First-principles data

At the DD-PBE0 on HSE06 geometries level, lead on the silicon site (Pb_Si) in β-trisilicon tetranitride (charge -1, spin 1/2, about Cs symmetry, nucleus: Si with 4 N at 1.70 to 1.73 Å, 5.89 Å from the atom with the most spin, mean of 2 alike) (remark: this charge is never the stable one) shows a Voronoi atomic spin population ρ of 0.003 electrons.